Computed values

With BEEF-vdW (Quantum ESPRESSO, free layers: 2, k points: 12, layers: 4), we obtain for atomic oxygen on the V monolayer supported on Mo(110) a O adsorption energy at 1/4 ML of -5.16 eV.
Calculations on atomic oxygen on the Rh monolayer supported on Os(0001) at a strain of +3% with HSE06 (our DFT code, free layers: 2, k points: 12, layers: 4) yield a O adsorption energy at 1/4 ML of -1.80 eV and a change in work function at 1/4 ML of 0.52 eV.
Calculations on oxygen on Ir_ML/Rh(111) with the mean of r2SCAN and BEEF-vdW yield a O adsorption energy at 1/4 ML of -1.56 eV, a change in work function at 1/4 ML of 0.27 eV and an energy of swapping the top two layers under oxygen of -0.23 eV/atom.
Calculations on oxygen on Co_ML/Ni(111) with the mean of r2SCAN and BEEF-vdW yield a O adsorption energy at 1/4 ML of -2.63 eV and an energy of swapping the top two layers under oxygen of 0.064 eV/atom.
With the mean of r2SCAN and BEEF-vdW, we obtain for an oxygen adlayer on a Pt(111) slab strained by +2.4% a O adsorption energy at 1/4 ML of -1.30 eV, a O adsorption energy from 1/4 to 1/2 ML of -0.85 eV, a O adsorption energy from 1/2 to 1 ML of 0.19 eV, a change in work function at 1/4 ML of 0.17 eV and an energy of swapping the top two layers under oxygen of 0.00 eV/atom.
With BEEF-vdW (Quantum ESPRESSO), we obtain for oxygen on Fe(110) at +8% strain a O adsorption energy at 1/4 ML of -3.32 eV.
With the mean of r2SCAN and BEEF-vdW, we obtain for chemisorbed oxygen on Ir/Os(0001) capped with one monolayer of Os (+4% strain) a O adsorption energy at 1/4 ML of -2.98 eV, a O adsorption energy from 1/4 to 1/2 ML of -2.39 eV, a O adsorption energy from 1/2 to 1 ML of -1.80 eV, a change in work function at 1/4 ML of -0.01 eV, a upright O vibration at 1/4 ML of 459 cm⁻¹ and an energy of swapping the top two layers under oxygen of 0.026 eV/atom.
With HSE06 (our DFT code, free layers: 3, k points: 16, layers: 7, vacuum ang: 18), we obtain for oxygen on Au(111) a O adsorption energy at 1/4 ML of 0.27 eV and a change in work function at 1/4 ML of 0.62 eV.
With PET-MAD (a learned potential), we obtain for oxygen on a monolayer of Re on W(110) at +1% strain a O adsorption energy at 1/4 ML of -4.19 eV, a O adsorption energy from 1/4 to 1/2 ML of -4.12 eV, a O adsorption energy from 1/2 to 1 ML of -3.59 eV and a upright O vibration at 1/4 ML of 468 cm⁻¹.
Calculations on oxygen on Co(0001) at -3% strain with r2SCAN (VASP) yield a O adsorption energy at 1/4 ML of -2.66 eV, a O adsorption energy from 1/4 to 1/2 ML of -1.55 eV and a O adsorption energy from 1/2 to 1 ML of -0.65 eV.
With the mean of r2SCAN and BEEF-vdW, we obtain for an oxygen adlayer on a Pd(111) slab strained by +3% a O adsorption energy at 1/4 ML of -1.51 eV, a O adsorption energy from 1/4 to 1/2 ML of -0.86 eV, a O adsorption energy from 1/2 to 1 ML of 0.26 eV, a change in work function at 1/4 ML of 0.57 eV, a upright O vibration at 1/4 ML of 406 cm⁻¹ and an energy of swapping the top two layers under oxygen of 0.00 eV/atom.
With the mean of r2SCAN and BEEF-vdW, we obtain for oxygen on a monolayer of W on W on Mo(110) at +2% strain a O adsorption energy at 1/4 ML of -4.17 eV, a change in work function at 1/4 ML of -0.07 eV and an energy of swapping the top two layers under oxygen of 0.00 eV/atom.
Calculations on an oxygen adlayer on a Ni(111) slab strained by +5% with BEEF-vdW (Quantum ESPRESSO, free layers: 2, k points: 12, layers: 4) yield a O adsorption energy at 1/4 ML of -2.41 eV.
With r2SCAN (VASP, four layers), we obtain for atomic oxygen on the Al monolayer supported on Nb(110) at a strain of -3% a O adsorption energy at 1/4 ML of -4.28 eV and a upright O vibration at 1/4 ML of 392 cm⁻¹.
With the mean of r2SCAN and BEEF-vdW, we obtain for oxygen on a monolayer of Ru on Os on Ru(0001) at +1% strain a O adsorption energy at 1/4 ML of -2.84 eV, a O adsorption energy from 1/4 to 1/2 ML of -2.24 eV and an energy of swapping the top two layers under oxygen of 0.18 eV/atom.
Calculations on atomic oxygen on the Tc monolayer supported on Ru(0001) at a strain of +2% with the mean of r2SCAN and BEEF-vdW yield a O adsorption energy at 1/4 ML of -3.80 eV, a O adsorption energy from 1/4 to 1/2 ML of -3.43 eV, a O adsorption energy from 1/2 to 1 ML of -3.01 eV, a change in work function at 1/4 ML of 0.19 eV, a upright O vibration at 1/4 ML of 495 cm⁻¹ and an energy of swapping the top two layers under oxygen of 0.23 eV/atom.